Computed values

When CH4 adsorbed on α-cristobalite SiO2(101) with 4.9 F per nm² (coverage 0.61 per nm², intact) is calculated with r²SCAN+rVV10, the net charge of the adsorbed species by Bader partitioning is 0.01 e and the E_vac(after adsorption) − E_vac(before adsorption) is -0.05 eV.